DFT results

Compound & Symmetry & Functional & Phonon-limited resistivity at 300 K [μΩ cm] \\
\hline
LiPdIn2 & Fm-3m & r2SCAN & 9.6 \\
tetragonal Y$_{2}$CoGa$_{8}$ & P4/mmm & r2SCAN & 21.0 \\